First-principles data

## CdCl2-type NiCl2, Se dopant on a Cl site, 12.5% Se-doped, under -4.5% (0001) epitaxial strain
PBE+D3(BJ) results
lattice parameter along the a axis: 3.293 Å
unit-cell parameter c: 17.62 Å
average distance from the dopant site to its 3 nearest neighbors: 2.362 Å
ΔV_atom/V_atom: 0.052 %

## trigonal SnSi5C3Ge3 (P3m1, trigonal), Al dopant on a Si site (site 1 of 5), 20% Al doping
DFT-PBE results
lattice parameter along the a axis: 3.545 Å
unit-cell parameter c: 18.48 Å
average nearest-neighbor distance at the doped site: 1.989 Å
ΔV_atom/V_atom: -0.049 %